Simulation summary

compound, symmetry, system, measured, functional, computed electronic band gap [eV]
monoclinic Sc2O3, -, -, Sc2O3 (Ia-3): band gap 6.0 eV (approximate), v2-sregTM, 3.73
monoclinic Rb2SnCl2Br4, C2/m, -, -, DFT-HSE06, 2.73
tetragonal Ti2PdNiZn2In2, P-4m2, at the lattice parameters of Zr2PdNiZn2In2, -, DFT (LDA), 0.00
monoclinic NiAuBi3, P21/m, [010]–[001] shear strain: +4.5%, -, DFT-HSE06, 0.00
pyroxene-type BiGaO3, -, -, -, r2SCAN+D3(BJ)-ATM, 2.40
tetragonal BaSr3Te4, P4/mmm, -, -, DFT-HSE06, 2.39
trigonal TiP2O6F2, P-3m1, "+1.5% (0001) biaxial strain, out-of-plane dimension fixed", -, HSE06+D3, 3.99
tetragonal LiNaAl2S4, I-4, -, -, DFT-HSE06, 4.84
orthorhombic PtSi, Cmcm, -, "PtSi (B31, Pnma): band gap 0 eV (a metal, no gap)", DFT-HSE06, 0.00
hexagonal NbW4RuC6, P-6m2, -, -, DFT-PBEsol, 0.00
orthorhombic Sc5Ga3N8, Pmmm, at the lattice parameters of Sc5In3N8, -, GW (G0W0@HSE06), 1.94
tetragonal InGa4P2As3, I-4m2, -, -, DFT-r2SCAN, 1.07
tetragonal Ge13C, I-4m2, "(001) biaxial strain, ε = -2%", -, DFT-r2SCAN, 0.00
VRhSb, F-43m, -, -, DFT (LDA), 0.00
hexagonal AuInBi, P63mc, -, -, DFT-HSE06, 0.00
monoclinic CaBiS2Br, C2/m, -, -, r2SCAN+rVV10, 2.33
trigonal In3AlP2As2, P3m1, -4.5% uniaxial strain parallel to [1-100], -, RS-DDH+SOC, 0.78
monoclinic CaCdH2O2F2, Pm, -, -, DFT-HSE06, 5.02
Y2ScAlO6, R-3, -, -, optB86b-vdW, 4.42
orthorhombic TaW3Mo4, Pmm2, -, -, DFT-HSE06, 0.00
tetragonal PdNi4Zn5, P4/mmm, -, -, DFT-r2SCAN, 0.00
hexagonal SeO3, P6322, -, -, DFT-HSE06, 0.31
orthorhombic Rb2TeS2, Cmc21, -, -, DFT-PBEsol, 0.99
tetragonal PtNi2Zn, I-4m2, -, -, DFT (LDA), 0.00